Simulation summary

| Formula | Symmetry | Theory | ΔHf [eV per atom] |
|---|---|---|---|
| MgAgCu2 | #119 | r2SCAN | -0.01 |